[PBE] ZnPb2O3, 2D form: electron affinity (EA) = 2.18 eV
[rSCAN] ScFeCl6, 2D form, strained -1% along both in-plane axes: electron affinity (EA) = 6.39 eV
[LAK] Sb2OS2, 2D form, uniaxial ΔL/L_0 = +1.2% along the in-plane direction orthogonal to a shortest lattice vector: electron affinity (EA) = 3.17 eV
[r2SCAN] WTe2, 2D form, strained +1% along both in-plane axes: electron affinity (EA) = 3.90 eV